Computed values

At the r2SCAN on r2SCAN+rVV10 geometries level, a surface Cu atom (bonded to 9 Cu, and to Cl of the adsorbate; 0.1 Å above the adsorbate-free surface's top heavy atom; one of 3 alike) beside the adsorbed product of the step MoO2Cl2 → MoO2Cl* + Cl* on bare Cu(111) (coverage 1.14 per nm²) (remark: the product may have lower forms) shows a ground-state Bader charge of Cu of 0.14 e, a Cu Bader charge (core-hole state, incl. hole charge) of 0.64 e and a CLS_max − CLS_min for Cu 2p3/2 over like atoms (initial state) of 0.08 eV.